DFT results

compound  symmetry  system  theory  remark  result
reaction HfCp2* → Hf(cyclo[CCHCHCHCH])(Cp)* + H* on Si-terminated HfSi(210) (axes b < c < a)  -  -  RPBE//rev-vdW-DF2  -  transition-state energy relative to the adsorbed reactant 0.48 eV
amorphous In-Ga-Zn oxide (In:Ga:Zn = 2:1:3)  -  Ga atom (neighbours O at 1.87, 1.93, 1.95, 1.96 and 1.98 Å; nearest metal Zn at 2.87 Å), defect-free, quenched sample 3  r2SCAN ΔSCF  not checked against measurements; a learned potential made the glass  Ga 2p core-level shift (CLS) from the mean Ga binding energy in the pristine film -0.22 eV
V_O defect in amorphous In-Nb oxide, In/Nb = 5/1  -  averaged over 3 sites with 2 In and 1 Nb around the O site  HSE06  a learned potential made the glass; not checked against measurements; the RPA puts such levels lower in energy; single trapped electrons weren't searched, and may be lower in hybrids; some of its traps are shallow in r2SCAN, and may ionise in a larger cell; at some sites another trap is over 1 eV lower  transition level ε(2+/0) measured down from the CBM -0.18 eV; depth of the ε(+2/0) transition level below the CBM, after any downhill hop at each charge -0.11 eV
HfZrO4  Cmmm  Co on Hf's site  HSE06  less sure for a partly filled d or f shell; the host's gap may be too narrow; this method missed its lab check  transition level ε(2+/−) measured from the VBM 0.72 eV; transition level ε(2+/−) measured down from the CBM 4.64 eV; transition level ε(−/2−) measured from the VBM 1.82 eV; transition level ε(−/2−) measured down from the CBM 3.54 eV
hydroxylated monoclinic ZrO2(-111), with 4.5 bridging OH per nm²  -  Si atom (bonded to 3 Cl and Si) of intact adsorbed Si2Cl6, coverage 0.75 per nm²  PBEsol ΔSCF on r2SCAN+rVV10 geometries  its lab check passed, but had no case like this; partly dissociated, with a bond stretched by over 18%; a bond of the surface opens  E_B(Si 2p3/2) (adsorbate-free surface E_vac = 0, calibrated to one experimental line) 106.60 eV
bare anatase TiO2(101)  -  Si atom (bonded to 3 C and Cl) of intact adsorbed SiMe3Cl, coverage 0.86 per nm²  PBEsol ΔSCF on r2SCAN+rVV10 geometries  not checked against measurements; at best metastable, as a reacted form is lower  Si 2p3/2 binding energy minus that of Si bonded to 3 C and one Cl in Si(CH3)3Cl gas -0.19 eV
clean Ir(111)  -  ordered monolayer of the thiol C6HF5S (R-SH → RS* + ½ H2, R = pentafluorophenyl), surface density 2.62 molecules per nm², 1 in each cell  BEEF-vdW on rev-vdW-DF2 geometries  not checked against measurements; a thicker slab probably binds a little more strongly; a ring has leant over, and binds through its carbons  monolayer formation energy per molecule from the uncoated substrate and the vapor (negative values favorable) -1.06 eV
TaN  #187  free-standing 2.94 nm thick (11-20) film, thickness of 20 atomic planes  RPBE on rescaled r2SCAN geometries  this method missed its lab check on elements' work functions  WF 4.15 eV